First-principles data

* RbCaBrI2 (010) (P2_1/m), d_slab = 9.2 Å: DFT (LDA) ionization potential 6.03 eV
* CoPd5 (Cmmm): DFT-r2SCAN density of states within about 0.2 eV of the Fermi energy 0.957 states/eV per atom, spin polarization near the Fermi level -48.39 %, Hill shear modulus 58.97 GPa, VRH-averaged elastic modulus E 159.2 GPa, largest local magnetic moment (spin contribution) 2.378 μB, Hill-averaged Poisson ratio 0.350
* Nb4NiP (P4/mcc): DFT-r2SCAN density of states within about 0.4 eV of the Fermi energy 0.786 states/eV per atom
* Ta3MoAsP3 (Amm2): r2SCAN+SOC (remark: doubtful: it includes the strain energy of another functional's geometry) E_form -0.83 eV/atom
* Ca5Ir3O12 (P-62m), In-on-Ir substitution, 1/6 substitution: DFT-PBEsol energy of substitution -0.76 eV
* NbMo2SSe5, neutral Se vacancy (site 1 of 5) in a sheet, 27-atom cell: DFT-HSE06 density of states within about 0.4 eV of the Fermi energy 0.238 states/eV per atom
* PdAg (11-20) (P-6m2), d_slab = 7.0 Å: optB88-vdW workfunction 4.70 eV
* Ga2Si2O7 (C2/m), (110) surface, 4.8 Å film: DFT-HSE06 average nearest-neighbor distance 1.679 angstrom, z_max − z_min of the slab's atomic positions 3.953 angstrom, shortest interatomic distance 1.613 angstrom
* TiPd2In (Fm-3m), Au-on-Pd substitution, 1/16 substitution: HISS density of states within about 0.4 eV of the Fermi energy 0.550 states/eV per atom
* Ag5Al6 (C2/m): DFT-PBEsol lowest zone-center optical phonon frequency (negative if imaginary) 51.91 cm⁻¹
* FrLiZnPo2 (100) (I-4m2), d_slab = 9.1 Å: DFT-HSE06 average nearest-neighbor distance 2.975 angstrom, z_max − z_min of the slab's atomic positions 7.750 angstrom, shortest interatomic distance 2.679 angstrom
* BeZnS2 (Cm), (010) surface, 5.4 Å film: DFT-PBEsol electron affinity χ 4.02 eV